Calculated properties

At the PET-OMat-S+D3(BJ) (machine-learned potential) level, orthorhombic RbNa$_{5}$S$_{6}$ (space group #38) ((010) in-plane biaxial strain of +3%, no out-of-plane cell relaxation) shows a ΔE vs. the undeformed cell of 7.220 meV per atom and a mean in-plane stress σ$_{∥}$ (positive = tensile) of 1.469 GPa.

At the GFN1-xTB (tight binding) level, monoclinic Ga$_{4}$PAs$_{2}$Sb (space group #6) (biaxial ε$_{∥}$ = -2.4%, (001) plane) shows an atomic volume of 24.0 Å^3/atom.